According to VASP (PBEsol), 4H-SiC, doped with 10^18.9 cm⁻³ Al, grown at 1800 °C with anion share 1 has a log10 of the hole concentration in cm⁻³ of 18.16 and a dopant supersaturation of -1.02 eV.